Within DFT (PBE), PaOs₃ in Pm3̄m, no. 221 is found to have a magnetic moment per atom of 0.0 Bohr magnetons per atom.